First-principles data

* wurtzite GaN (space group P63mc), Sr on Ga's site, charge +1, spin 1, about Cs symmetry, nucleus: Ga with 4 N at 1.91 to 1.99 Å, 1.99 Å from the atom with the most spin, mean of 2 alike: r²SCAN on HSE06 geometries (remark: the isotropic part lacks core polarization; in a test radical the isotropic part was over 25% off the all-electron value) A_iso(⁶⁹Ga) -37.2 MHz, ⁶⁹Ga anisotropic hyperfine parameter b (A∥ = a + 2b) -1.21 MHz
* beta-Ga2O3, beryllium on the gallium site (BeGa), charge 0, spin 1/2, on the Ga site with 4 O at a mean 1.84 Å, about Cs symmetry, nucleus: Ga with 6 O at 1.92 to 2.09 Å, 2.09 Å from the atom with the most spin, mean of 2 alike: PBEsol on HSE06 geometries (remark: the isotropic part lacks core polarization) A_iso(⁶⁹Ga) -54.8 MHz, ⁶⁹Ga anisotropic hyperfine parameter b (A∥ = a + 2b) -0.91 MHz
* GaP, defect pair of interstitial hydrogen and magnesium on the gallium site (H_i–Mg_Ga), charge -1, spin 1/2, about Cs symmetry, nucleus: Ga with 4 P at 2.37 to 2.49 Å, with the most spin: PBEsol on HSE06 geometries (remark: this charge is never the stable one; the isotropic part lacks core polarization) A_iso(⁶⁹Ga) 1300 MHz, ⁶⁹Ga anisotropic hyperfine parameter b (A∥ = a + 2b) 37.6 MHz
* zinc-blende GaAs (space group F-43m), C on As's site next to a vacancy of As, charge +1, spin 1/2, about Cs symmetry, nucleus: Ga with 1 C at 1.98 Å and 2 As at 2.46 Å, 4.74 Å from the atom with the most spin: DD-PBE0 on HSE06 geometries (remark: this charge is never the stable one; the isotropic part lacks core polarization) A_iso(⁶⁹Ga) 30.4 MHz, ⁶⁹Ga anisotropic hyperfine parameter b (A∥ = a + 2b) 3.98 MHz